## antiperovskite InLa3N
DFT (r2SCAN) results
Drude plasma energy: 3.1 eV
vF,rms: 0.47 ×10⁶ m/s
logarithmic moment ωln of the Eliashberg function: 14 meV
λ-weighted rms phonon frequency √⟨ω²⟩: 20 meV
λ⟨ω²⟩: 130 meV²
energy below which phonons contribute 50% of the EPC constant λ: 12 meV

## Ir3LaB2 (P6/mmm, No. 191)
DFT (r2SCAN) results
Drude plasma energy: 4.0 eV
vF,rms: 0.52 ×10⁶ m/s
logarithmic moment ωln of the Eliashberg function: 8.8 meV
λ-weighted rms phonon frequency √⟨ω²⟩: 20 meV
λ⟨ω²⟩: 340 meV²
energy below which phonons contribute 50% of the EPC constant λ: 7.4 meV

## Pd5Mg2Y (I4/mmm, No. 139)
DFT (r2SCAN) results
Drude plasma energy: 4.5 eV
vF,rms: 0.67 ×10⁶ m/s
N(EF) for both spins: 0.28 per eV per atom
electron-phonon coupling strength: 0.15
λtr: 0.15
λtr-weighted median phonon energy: 14 meV

## LaPdHg (P-62m)
DFT (r2SCAN) results
Drude plasma energy: 3.5 eV
vF,rms: 0.39 ×10⁶ m/s
N(EF) for both spins: 0.71 per eV per atom
electron-phonon coupling strength: 0.53
λtr: 0.53
λtr-weighted median phonon energy: 9.4 meV